Calculated properties

- interstitial O near the interface of amorphous HfO2 on amorphous In2O3, 1.4 Å into the amorphous In2O3 from interface 1, bonded to 2 In + 1 O at charge +2, bonded to 4 In at charge -2: HSE (remark: one site in one model; not converged with the cell's size; this method missed its lab check) effective correlation energy U (charge -1) -1.21 eV
- C on Si's site near the interface of nitrided SiO2 on the polar faces of 4H-SiC, 3.2 Å into the 4H-SiC from interface 1, the Si face, (0001), of 4H-SiC against nitrided SiO2, at a site bonded to 4 C: HISS (remark: one site in one model; the same calculation in HSE06 missed its lab check) effective correlation energy U (charge 0) 2.18 eV